DFT results

Compound, Case, Functional, Remark, Result
otherwise H-saturated Si(110) surface, "band of the antisymmetric Si-Cl stretch of Cl bonded to Si (2 modes per cell) at the reacting site after the step SiHCl3(g) → SiCl3* + H* (at two bonded surface atoms (bare Si and bare Si)), 1.3 nm² per periodic cell", rev-vdW-DF2, not checked against measurements; the product may have lower forms, out-of-plane IR intensity per cell 0.9 km/mol
amorphous SiO₂ with 4.1 OH/nm², "band of the antisymmetric C-H stretch of CH2 bonded to C and Si (mixed with the antisymmetric C-H stretch of CH2 bonded to two C; one mode per cell) at the reacting site after the step O-H* + Si(nPr)Cl3 → O-Si(nPr)Cl2* + HCl, 1.5 nm² per periodic cell", PBEsol, "not checked against measurements; one small patch, and a learned potential made the glass; the product may have lower forms; rough, from few k-points", in-plane IR intensity per cell (x + y) 1.6 km/mol